## (101)-oriented Fe3Ta2Zr surface [P4/mmm], 11.6-Å-thick slab
r2SCAN results
N(E) within ~0.2 eV of EF: 0.724 states/eV per atom
spin polarisation of the electronic states near the Fermi level: 22.16 %
largest atomic spin magnetic moment: 2.811 μB

## AuFePd2 [P4/mmm]
PET-OMat-S (machine-learned potential) results
formation energy from the elements: -0.11 eV atom⁻¹